- YScInN3 (11-20) surface in P3m1, 10.1 Å thick layer: GGA-PBE electron affinity (EA) 2.72 eV